Within SG4, Mo8TaTi3(001) (Immm) (14.3 Å film) is found to have a work function of 4.11 eV.
Within DFT-PBEsol, Ru3GeSi2(110) (P4/mmm) (6.2 Å film) is found to have a work function of 4.94 eV.
The (11-20) surface of HfTiNbN3 (P3m1) (4.6 Å film) was studied in DFT-PBEsol, where its work function equals 3.62 eV.
Within rev-vdW-DF2, a slab cut parallel to the (11-20) plane of Ga2Au2ScY (about 9 Å thick) is found to have a work function of 4.52 eV.
MoHfO4(100) (Cmmm) (10.0 Å film) was studied in HSE12 (remark: doubtful: this k-mesh is coarse for a metal), where its work function equals 5.35 eV.
Within DFT (LDA), the (100) surface of PuOs2Si2 (I4/mmm) (4.1 Å film) is found to have a work function of 4.63 eV.
RhCr(100) (Cmmm) (11.4 Å film) was studied in DFT-HSE06, where its work function equals 4.85 eV.
Within optB88-vdW, Pd2LaMg(11-20) (R-3m) (9.0 Å film) is found to have a work function of 3.28 eV.
Within DFT-HSE06, anti-post-perovskite V3PN(110) (8.8 Å film) is found to have a work function of 3.82 eV.
Within DFT-r2SCAN, the (100) surface of Ru3RhAl4 (I4/mmm) (8.4 Å film) is found to have a work function of 4.75 eV.
Within BEEF-vdW, Ga4Rh5Fe(110) (P4/mmm) (6.3 Å film) is found to have a work function of 4.95 eV.
PtRh2Mn3(10-10) (P-3m1) (3.7 Å film) was studied in DFT-r2SCAN, where its work function equals 4.34 eV.
In2Ca(11-20) (P6_3/mmc) (4.9 Å film) was studied in DFT-PBEsol, where its work function equals 3.74 eV.
Within DFT (LDA), PtTa(101) (P4/mmm) (4.6 Å film) is found to have a work function of 5.06 eV.
The (11-20) surface of SrCu2Sn (R-3m) (8.9 Å film) was studied in HSE12 (remark: doubtful: this k-mesh is coarse for a metal), where its work function equals 3.56 eV.
A slab cut parallel to the (0001) plane of RuV2 (about 13 Å thick ({111} on the underlying cubic axes)) was studied in DFT-r2SCAN, where its work function equals 3.96 eV.
Co3Fe2(10-11) (R-3m) (6.4 Å film) was studied in BEEF-vdW (remark: not the ground state), where its work function equals 4.71 eV.
ZnMgSr2(110) (Fm-3m) (8.4 Å film) was studied in DFT-HSE06, where its work function equals 2.85 eV.
PdRu3Zr2Si3(110) (Amm2) (5.3 Å film) was studied in r2SCAN+SOC, where its work function equals 3.90 eV.
Fe6V7(10-11) (R-3m) (8.0 Å film) was studied in DFT-PBEsol (remark: doubtful), where its work function equals 4.33 eV.
Within DFT-HSE06, Bi2In2Au3(001) (C2/m) (17.2 Å film) is found to have a work function of 3.97 eV.
A slab cut parallel to the (110) plane of Zr4ScN5 (about 10 Å thick ({210} on the underlying cubic axes), with P for the outermost N) was studied in rev-vdW-DF2, where its work function equals 4.68 eV.
Within DFT-r2SCAN, Cu2ScY(110) (P4/mmm) (4.7 Å film) is found to have a work function of 3.30 eV.
GaPd6Ba2As(11-20) (R-3m) (9.9 Å film) was studied in r2SCAN+SOC, where its work function equals 3.80 eV.
A (11-20) film of Sc2SnN (about 10 Å thick (on the ordered crystal's own axes), with Al for the outermost Sc) was studied in DFT-HSE06, where its work function equals 4.28 eV.
In2AgBa2(010) (C2/m) (10.4 Å film) was studied in DFT-HSE06, where its work function equals 2.87 eV.
Within DFT-r2SCAN, GaTi6N(11-20) (R-3) (3.8 Å film) is found to have a work function of 3.67 eV.
Within DFT-r2SCAN, Au3Ni(110) (P4/mmm) (8.2 Å film) is found to have a work function of 5.15 eV.
W5Si3-type pentavanadium trisilicide(101) (10.4 Å film) was studied in HSEsol, where its work function equals 4.34 eV.
The (10-10) surface of Hf3Cu4Si2 (P-62m) (21.6 Å film) was studied in HSE03, where its work function equals 3.46 eV.
Within HSE12s, TaMgGe(001) (P4/nmm) (14.0 Å film) is found to have a work function of 4.04 eV.
AgNbHf(100) (P4/nmm) (6.8 Å film) was studied in DFT-HSE06, where its work function equals 3.64 eV.